Simulation summary

a-SiO₂ functionalized with OH at 4.1 groups/nm², O atom (in C4H11O2Si; bonded to H and Si; accepting an H bond from O, donating an H bond to O) of the adsorbed product of the step O-Si(nPr)(OMe)2* + H2O → O-Si(nPr)(OH)(OMe)* + MeOH (earlier: Si(nPr)(OMe)3 binds at O-H and loses OMe as MeOH), areal coverage of 0.69 per square nanometer / PBEsol ΔSCF on r²SCAN+rVV10 geometries (remark: its lab check passed, but had no case like this; one small patch, and a learned potential made the glass; the surface is metastable, as it has a lower form; the product may have lower forms) / binding energy Eb of the oxygen 1s level with respect to the vacuum level of the surface without adsorbates (calibrated to one measured line): 538.03 eV / O 1s BE shift from the substrate signal: -0.13 eV
surface-hydroxylated m-HfO₂(1̄11) (2.3 OH_t and 2.3 OH_br per nm²), surface O atom (bonded to 3 Hf, and to Hf of the adsorbate; 1.0 Å below the adsorbate-free surface's top heavy atom) beside the adsorbed product of the step O-H* + O-Hf(OMe)3* → (O)2Hf(OMe)2* + MeOH (earlier: Hf(OMe)4 monomer binds at O-H and loses OMe as MeOH), areal coverage of 0.76 per square nanometer / HSE06 ΔSCF on r²SCAN+rVV10 geometries (remark: its lab check passed, but had no case like this; the product may have lower forms) / binding energy Eb of the oxygen 1s level with respect to the vacuum level of the surface without adsorbates (calibrated to one measured line): 535.44 eV / O 1s BE shift from the substrate signal: 0.24 eV
hydroxylated α-Al2O3(0001), with 15.3 bridging OH per nm², surface O atom (bonded to H and 2 Al, and to Hf of the adsorbate; donating 2 H bonds to O; 0.1 Å above the adsorbate-free surface's top heavy atom; one of 2 alike) beside the adsorbed product of the step O-H* + Hf(NEtMe)4 → O-Hf(NEtMe)3* + HNEtMe, coverage 0.73 per nm² / HSE06 ΔSCF on r²SCAN+rVV10 geometries (remark: its lab check passed, but had no case like this; the product may have lower forms) / binding energy Eb of the oxygen 1s level with respect to the vacuum level of the surface without adsorbates (calibrated to one measured line): 535.59 eV / O 1s BE shift from the substrate signal: 1.43 eV